Simulation summary

When Mg14InBi (P-6m2) is calculated with DFT (r2SCAN), the volume-normalized absorption cross section of a small nanosphere in water (400–700 nm) is 6.2 μm²/μm³ and the volume-normalized absorption cross section of a small nanosphere in water (700–1350 nm) is 1.7 μm²/μm³.